Calculated properties

PBEsol predicts that ScAgSe2 (P-421m, no. 113) (remark: doubtful) has a direction-averaged optical dielectric constant of 12.73, an average κL at room temperature of 1.806 W/m·K, a κph(300 K) perpendicular to the c axis of 1.827 W/m·K, a c-axis lattice thermal conductivity at room temperature of 1.764 W/m·K, a direction-averaged lattice contribution to the thermal conductivity at room temperature with every element isotopically pure of 1.814 W/m·K and a n_avg (long-wavelength limit, mean over directions) of 3.568. N12 gives MgZnHfTiN4 (P2/m) (remark: doubtful) a direction-averaged optical dielectric constant of 11.00 and a n_avg (long-wavelength limit, mean over directions) of 3.316. PBEsol gives Sn3GeO8 (P-4m2, no. 115) (+2% biaxial strain in the (110) plane, other dimensions held) (remark: doubtful) a direction-averaged optical dielectric constant of 4.512 and a n_avg (long-wavelength limit, mean over directions) of 2.124. PBEsol gives CaAl2Ge2O8 (P-3) a direction-averaged optical dielectric constant of 2.896, a n_avg (long-wavelength limit, mean over directions) of 1.702 and a birefringence Δn (ne − no) of 0.000. In the lab, CaAl2Ge2O8 (phase not stated) shows a refractive index of 1.641 (at 589 nm, least principal value). PBEsol gives ScInSe3 (P21/m, no. 11) (remark: doubtful) a direction-averaged optical dielectric constant of 8.270 and a n_avg (long-wavelength limit, mean over directions) of 2.876. EV93 predicts that Cs3VO2S2 (Imm2) has a direction-averaged optical dielectric constant of 3.114 and a n_avg (long-wavelength limit, mean over directions) of 1.765. r2SCAN gives RbScF2Br2 (P4/mmm, no. 123) a direction-averaged optical dielectric constant of 2.830, a n_avg (long-wavelength limit, mean over directions) of 1.682 and a birefringence Δn (ne − no) of 0.186. LDA predicts that KIn2ClBr2 (I4/mmm, no. 139) has a direction-averaged optical dielectric constant of 5.171 and a n_avg (long-wavelength limit, mean over directions) of 2.274. r²SCAN+D3(BJ)-ATM gives CaBrF (F-43m) a direction-averaged optical dielectric constant of 2.796, a n_avg (long-wavelength limit, mean over directions) of 1.672 and a birefringence Δn (ne − no) of 0.000. r2SCAN gives Al2PSb (Pmc21, no. 26) (+2.4% uniaxial strain along [001], other dimensions held) (remark: doubtful) a direction-averaged optical dielectric constant of 9.074 and a n_avg (long-wavelength limit, mean over directions) of 3.012. PBEsol gives Lu4Se5S (P-1, no. 2) (remark: doubtful) a direction-averaged optical dielectric constant of 8.242 and a n_avg (long-wavelength limit, mean over directions) of 2.871. PBEsol predicts that CsBeBr3 (C2/m, no. 12) has a direction-averaged optical dielectric constant of 3.011 and a n_avg (long-wavelength limit, mean over directions) of 1.735. PBEsol predicts that HfZr3O8 (Pm, no. 6) has a direction-averaged optical dielectric constant of 6.155 and a n_avg (long-wavelength limit, mean over directions) of 2.481. r2SCAN gives CsNa2LaI6 (R3, no. 146) a direction-averaged optical dielectric constant of 3.229, a n_avg (long-wavelength limit, mean over directions) of 1.797 and a birefringence Δn (ne − no) of -0.003. r2SCAN predicts that Si3GeN4O2 (P1, no. 1) has a direction-averaged optical dielectric constant of 3.344 and a n_avg (long-wavelength limit, mean over directions) of 1.829. PBEsol predicts that Si3GeN4 (Pm, no. 6) has a direction-averaged optical dielectric constant of 5.586 and a n_avg (long-wavelength limit, mean over directions) of 2.363. PBEsol predicts that Ga3AlP2As2 (P3m1, no. 156) (+1.6% uniaxial strain along [1-100]) (remark: doubtful) has a direction-averaged optical dielectric constant of 11.06 and a n_avg (long-wavelength limit, mean over directions) of 3.325. r²SCAN+D4 gives Bi4O7 (P-1, no. 2) a direction-averaged optical dielectric constant of 6.093 and a n_avg (long-wavelength limit, mean over directions) of 2.468. AM05 gives Cs2PdF6 (P-3m1) (at 5 GPa) a direction-averaged optical dielectric constant of 2.935, a n_avg (long-wavelength limit, mean over directions) of 1.713 and a birefringence Δn (ne − no) of -0.029. HLE16 gives Al4GaN5 (Immm, no. 71) (-3.6% biaxial strain in the (001) plane, other dimensions held) a direction-averaged optical dielectric constant of 5.010 and a n_avg (long-wavelength limit, mean over directions) of 2.238. PBEsol predicts that Mg2SeTe (P4/mmm, no. 123) (remark: doubtful) has a direction-averaged optical dielectric constant of 7.780 and a n_avg (long-wavelength limit, mean over directions) of 2.789. PBEsol gives CdInGaSe2Te2 (C2) (remark: doubtful) a direction-averaged optical dielectric constant of 9.060 and a n_avg (long-wavelength limit, mean over directions) of 3.010. PBEsol+D3(BJ) gives Sr3Be3SbAs2H3 (R3, no. 146) a direction-averaged optical dielectric constant of 9.296 and a n_avg (long-wavelength limit, mean over directions) of 3.049. r²SCAN+D3(BJ) predicts that zircon-type LuVO4 (+2% uniaxial strain along [110]) has a direction-averaged optical dielectric constant of 4.137 and a n_avg (long-wavelength limit, mean over directions) of 2.034. r2SCAN gives CO2 (C2, no. 5) a direction-averaged optical dielectric constant of 2.690 and a n_avg (long-wavelength limit, mean over directions) of 1.640. When CO2 (solid, Pa-3) is measured, the refractive index is 1.41 (at 589 nm). r2SCAN gives ZnAl2S4 (P-42m, no. 111) a direction-averaged optical dielectric constant of 4.785, a n_avg (long-wavelength limit, mean over directions) of 2.188 and a birefringence Δn (ne − no) of 0.008. PBEsol predicts that NaLiZnS2 (P3m1, no. 156) has a direction-averaged optical dielectric constant of 4.854 and a n_avg (long-wavelength limit, mean over directions) of 2.203. r2SCAN predicts that Sn2Cd2SeTe3 (Pm, no. 6) (remark: doubtful) has a direction-averaged optical dielectric constant of 10.40 and a n_avg (long-wavelength limit, mean over directions) of 3.225. HLE16 gives MgCdO2 (R-3m, no. 166) a direction-averaged optical dielectric constant of 3.720, a n_avg (long-wavelength limit, mean over directions) of 1.929 and a birefringence Δn (ne − no) of 0.036. EV93 predicts that ScBr3 (Pm-3m) has a direction-averaged optical dielectric constant of 4.090, a n_avg (long-wavelength limit, mean over directions) of 2.022 and a birefringence Δn (ne − no) of 0.000. PBEsol gives MgHgS2 (Pmn21, no. 31) (remark: doubtful) a direction-averaged optical dielectric constant of 6.447 and a n_avg (long-wavelength limit, mean over directions) of 2.539. PBEsol gives CsRbMg3SiAs4 (P2, no. 3) (+1.5% shear strain between [010] and [100]) (remark: doubtful) a direction-averaged optical dielectric constant of 7.541 and a n_avg (long-wavelength limit, mean over directions) of 2.746.